* low-density a-InGaZnO4 (ρ = 5.24 g/cm³), O atom (bonded to 1 In, 1 Ga and 1 Zn; 2.85 Å from the defect) at an O vacancy holding two H (charge +2; as one H on metal and a hydroxyl; the missing O was bonded to 2 Ga and 1 Zn; nearest metals Ga at 1.7 Å, Ga at 1.9 Å, In at 4.0 Å, Ga at 4.0 Å and Zn at 4.2 Å): DFT-r2SCAN (remark: such values missed their lab check; a learned potential made the glass) ¹⁷O C_Q 5.24 MHz, EFG asymmetry parameter η 0.55